Computed values

Task: estimate the r²SCAN result for Zr₂Ga₃ in Cmcm, #63.
Answer: theoretical density 7.085 g cm⁻³, mean nearest-neighbour distance 2.578 Å, unit-cell edge length a 3.757 Å, unit-cell parameter b 24.62 Å, c 3.969 Å and average distance from the Ga site to its first coordination shell 2.387 Å

Task: estimate the GGA-PBEsol result for hexagonal Ni₃In.
Answer: electronic DOS in a window of about ±0.2 eV centered on the Fermi energy 1.124 states/eV per atom, spin polarization near the Fermi level -39.28 %, VRH shear modulus G 63.85 GPa, polycrystalline Young's modulus (Hill) 170.8 GPa, elastic stiffness coefficient c11 250.9 GPa and elastic stiffness coefficient c12 138.6 GPa

Task: estimate the r²SCAN+rVV10 result for TaLi5Zn4 in P4/mmm (remark: doubtful).
Answer: electronic DOS in a window of about ±0.2 eV centered on the Fermi energy 0.442 states/eV per atom

Q: What does evGW0@r²SCAN give for CsSbN2 in Fd-3m (at 1 GPa)?
A: The computed bandgap is 1.87 eV.

Q: What does MACE-MPA-0 (machine-learned potential) give for Ba₄Zr₃O₁₀ in I4/mmm, #139?
A: The elastic stiffness coefficient c44 is 55.58 GPa, the ν_VRH is 0.273, the longitudinal sound speed in the polycrystalline material is 6.065 km/s, the transverse elastic wave velocity in the polycrystal is 3.387 km/s and the Debye temperature ΘD from the average sound velocity is 442.5 K.

Q: What does HSE give for Pt₄Te in P4̄2₁c, #114 (at the lattice parameters of Pt₄Se)?
A: The computed bandgap is 0.00 eV.

Task: estimate the PET-OMAD-S+D3(BJ) (machine-learned potential) result for AuS2Cl in C2221 (+1% uniaxial strain along [100]) (remark: doubtful: it relaxed to a cell whose proportions differ from the given one's by over 8%).
Answer: volume 22.4 Å³/atom

Task: estimate the r²SCAN result for AgNa₂Cl₃ in P3̄m1, #164.
Answer: average electron effective mass 0.42 m0